First-principles data

LAK run on titanium iron nickel antimonide (Ti2FeNiSb2) [I-42d, No. 122] finished: magnetization M = 0.00 Bohr magnetons per atom
r²SCAN+U run on α-OTi finished: magnetization M = 0.00 Bohr magnetons per atom
DFT-r2SCAN run on B2GaO6V [R-3, No. 148] finished: magnetization M = 0.20 Bohr magnetons per atom
DFT-r2SCAN run on sodium yttrium magnesium sulfide (NaYMg2S4) [P-3m1, No. 164] finished: magnetization M = 0.00 Bohr magnetons per atom
DFT-r2SCAN run on H5Hf4N [R-3m, No. 166] finished: magnetization M = 0.00 Bohr magnetons per atom
r²SCAN+rVV10 run on copper magnesium selenide (CuMg2Se6) [P-3, No. 147] (remark: the magnetic order is undecided) finished: magnetization M = 0.06 Bohr magnetons per atom
DFT-r2SCAN run on titanium rhenium germanide (TiReGe) [P-62m, No. 189] finished: magnetization M = 0.00 Bohr magnetons per atom
DFT (LDA) run on Zr3Rh2IrIn3 intermetallic [P-6, No. 174] finished: magnetization M = 0.00 Bohr magnetons per atom
DFT-r2SCAN run on Ge2O6Pt [P4_2/mnm, No. 136] finished: magnetization M = 0.00 Bohr magnetons per atom
r²SCAN+rVV10 run on yttrium bismuth telluride (Y4BiTe4) [P-3m1, No. 164] finished: magnetization M = 0.00 Bohr magnetons per atom
DFT-r2SCAN run on ZnSb2 [P43212] finished: magnetization M = 0.00 Bohr magnetons per atom
DFT-r2SCAN run on K4MgP14 [C2/c] finished: magnetization M = 0.00 Bohr magnetons per atom
DFT-r2SCAN run on dysprosium nickel lead antimonide (Dy2Ni2PbSb) [P-4m2, No. 115] (remark: 4f moments left out) finished: magnetization M = 0.00 Bohr magnetons per atom
DFT-r2SCAN run on CN2Ti3 [P-3m1, No. 164] finished: magnetization M = 0.00 Bohr magnetons per atom
r²SCAN+rVV10 run on As2CaGa2Si2 [R-3m, No. 166] finished: magnetization M = 0.00 Bohr magnetons per atom
DFT-PBEsol run on magnesium nickel germanide (Mg2Ni9Ge7) [P-3m1, No. 164] finished: magnetization M = 0.00 Bohr magnetons per atom
DFT-r2SCAN run on yttrium nickel boride (Y2NiB10) [Pbam, No. 55] finished: magnetization M = 0.00 Bohr magnetons per atom
DFT-r2SCAN run on Sc2HfIr3 [Cmmm] finished: magnetization M = 0.00 Bohr magnetons per atom
DFT-r2SCAN run on lead boride (PbB6) [Pm-3m, No. 221] finished: magnetization M = 0.00 Bohr magnetons per atom
r²SCAN+U+rVV10 run on delafossite CoCuO2 finished: magnetization M = 0.00 Bohr magnetons per atom
DFT-r2SCAN run on lanthanum rhodium platinum boride (LaRh2PtB2) [Cmmm, No. 65] finished: magnetization M = 0.00 Bohr magnetons per atom
r²SCAN+rVV10 run on holmium telluride (Ho2Te3) [Fddd, No. 70] (remark: 4f moments left out) finished: magnetization M = 0.00 Bohr magnetons per atom
r²SCANh run on LaSbS3 [P21/m] finished: magnetization M = 0.00 Bohr magnetons per atom
r²SCAN+rVV10 run on Cd4Cs2Se8SnZn [C2/c, No. 15] finished: magnetization M = 0.00 Bohr magnetons per atom